According to LDA, Sr<sub>2</sub>Ag<sub>2</sub>Pd<sub>2</sub>ZnGe<sub>3</sub> [#3] (2 + 2 superlattice) has a density of states within about 0.4 eV of the Fermi level of 0.454 states/eV per atom.
At the LDA level, TaNb<sub>2</sub>In [#10] (1 + 1 superlattice) shows a density of states within about 0.4 eV of the Fermi level of 0.737 states/eV per atom.
According to MS2, ordered YSi<sub>1.5</sub>Ge<sub>1.5</sub> [#38] (1 + 1 superlattice) has a density of states within about 0.4 eV of the Fermi level of 0.317 states/eV per atom.
According to MGGAC, InAlNSb [P-4m2] has a density of states within about 0.4 eV of the Fermi level of 0.229 states/eV per atom.
According to HSE06, C49 TiSi<sub>2</sub> has a density of states within about 0.4 eV of the Fermi level of 0.210 states/eV per atom.
At the LDA level, Cu3FeSe2S2 [Cmm2] (1 + 1 superlattice) shows a density of states within about 0.4 eV of the Fermi level of 0.499 states/eV per atom, a spin polarisation near the Fermi level of 41.23 %, a largest spin moment on one atom of 2.351 μB, a magnetocrystalline anisotropy (positive for an easy axis) of 0.103 meV/atom, a magnetocrystalline anisotropy per volume (positive for an easy axis) of 0.909 MJ/m³ and an orbital moment of the most magnetic element of 0.056 μB.
At the r²SCAN level, Hf4Cr2ZnCd [Pmmm] (1 + 1 superlattice) shows a density of states within about 0.4 eV of the Fermi level of 0.940 states/eV per atom.
At the LDA level, AgInSTe [#160] shows a density of states within about 0.4 eV of the Fermi level of 0.347 states/eV per atom.
At the PBEsol+SOC level, FeCoRuGe [#156] (3 + 3 superlattice) shows a density of states within about 0.4 eV of the Fermi level of 0.837 states/eV per atom, a largest spin moment on one atom of 2.902 μB and a largest orbital moment on one atom, in size of 0.073 μB.
According to r²SCAN, Zr8TeSe2S [P2/m] (2 + 2 superlattice) has a density of states within about 0.4 eV of the Fermi level of 0.516 states/eV per atom.
According to LDA, ordered Hf<sub>1.5</sub>Ti<sub>1.5</sub>Al [#25] (1 + 1 superlattice) has a density of states within about 0.4 eV of the Fermi level of 0.998 states/eV per atom.
According to PBEsol, RuCoCuAl [#99] has a density of states within about 0.4 eV of the Fermi level of 1.109 states/eV per atom, a spin polarisation near the Fermi level of -31.10 % and a largest spin moment on one atom of 1.063 μB.
At the PBEsol level, ordered Ba<sub>0.5</sub>Sr<sub>0.5</sub>CuSi<sub>2</sub> [#12] (2 + 2 superlattice) shows a density of states within about 0.4 eV of the Fermi level of 0.390 states/eV per atom.
According to AM05, AlB2-type CaSi2 [P6/mmm] has a density of states within about 0.4 eV of the Fermi level of 0.481 states/eV per atom.
At the WC level, HfNbSi<sub>2</sub>C<sub>4</sub> [#6] (2 + 2 superlattice) shows a density of states within about 0.4 eV of the Fermi level of 0.279 states/eV per atom.
At the LDA level, ZrPtNiCd [#216] shows a density of states within about 0.4 eV of the Fermi level of 0.671 states/eV per atom.
According to GAM, CoPd<sub>2</sub>InSb [#187] has a density of states within about 0.4 eV of the Fermi level of 0.693 states/eV per atom and a spin polarisation near the Fermi level of -24.12 %.
At the PBEsol level, Ni2MnFe [Pmmm] (3 + 3 superlattice) (remark: doubtful) shows a density of states within about 0.4 eV of the Fermi level of 0.920 states/eV per atom, a spin polarisation near the Fermi level of -5.27 %, a shear modulus (Hill average) of 101.3 GPa, a Young's modulus (Hill average) of 255.4 GPa, a largest spin moment on one atom of 2.750 μB and a Poisson's ratio (Hill average) of 0.260.
According to SG4, rock-salt InSe [#225] has a density of states within about 0.4 eV of the Fermi level of 0.449 states/eV per atom.
According to r2SCAN+rVV10, MnNiSeS [#25] (1 + 1 superlattice) has a density of states within about 0.4 eV of the Fermi level of 0.603 states/eV per atom.
According to LAK, Mg2YLuAu4Zn4 [P2/m] (1 + 1 superlattice) has a density of states within about 0.4 eV of the Fermi level of 0.397 states/eV per atom.
At the MGGAC level, SrAuZn [Pnma] shows a density of states within about 0.4 eV of the Fermi level of 0.563 states/eV per atom.
According to r²SCAN, Cu<sub>2</sub>AuGaSe<sub>2</sub>S<sub>2</sub> [#111] (2 + 2 superlattice) has a density of states within about 0.4 eV of the Fermi level of 0.567 states/eV per atom.
According to OFR2, Ti<sub>4</sub>Sn<sub>2</sub>CP [#164] (1 + 1 superlattice) has a density of states within about 0.4 eV of the Fermi level of 0.602 states/eV per atom.